DFT results

[r²SCAN+U] Sr3V2O7 (space group I4/mmm): volume = 12.5 Å³/atom
[DFT-r2SCAN] alpha-CdSO4: shear elastic modulus = 29 GPa, Young's modulus E = 77 GPa
[DFT-r2SCAN] Ti3PbC (space group Cmcm): magnetization M = 0.00 μB per atom
[DFT-r2SCAN] orthorhombic Sc3Mn4Ge4 (011) (space group #71): workfunction = 3.42 eV